Computed values

beta-Ga2O3 in #12, Be–Si defect pair (BeGa–SiGa), charge-state-specific ground-state geometry / DD-r²SCAN (remark: not checked against measurements) / relaxation volume in charge state 0 -12.0 Å3 / biaxial strain coefficient of the formation energy, (001) plane, tensile strain positive, charge state q = 0 177 meV/% / strain derivative of the defect formation energy under uniaxial tension along [100], charge state 0 15 meV/%
wurtzite ZnO in #186, Al–N defect pair (AlZn–NO), charge-state-specific ground-state geometry / r2SCAN meta-GGA (remark: not checked against measurements) / relaxation volume in charge state 0 -3.2 Å3 / biaxial strain coefficient of the formation energy, (001) plane, tensile strain positive, charge state q = 0 32 meV/% / minimum ∂E_form/∂ε over orientations, uniaxial tension along [100] with lateral relaxation, charge state 0 8 meV/% / highest slope of formation energy vs. tensile strain among defect orientations, uniaxial stress along [100], charge 0 9 meV/%
alpha-quartz SiO2 in P3221, S on O's site next to S on O's site, in its lowest form at each charge / DD-r²SCAN (remark: not checked against measurements) / relaxation volume in charge state 0 40.1 Å3 / biaxial strain coefficient of the formation energy, (001) plane, tensile strain positive, charge state q = 0 -165 meV/% / minimum ∂E_form/∂ε over orientations, uniaxial tension along [100] with lateral relaxation, charge state 0 -94 meV/% / highest slope of formation energy vs. tensile strain among defect orientations, uniaxial stress along [100], charge 0 -39 meV/%
alpha-Al2O3, Ca–Ge defect pair (CaAl–GeAl), charge-state-specific ground-state geometry / r2SCAN meta-GGA (remark: not checked against measurements) / relaxation volume in charge state 0 13.0 Å3 / biaxial strain coefficient of the formation energy, (001) plane, tensile strain positive, charge state q = 0 -412 meV/% / strain derivative of the defect formation energy under uniaxial tension along [100], charge state 0 -145 meV/%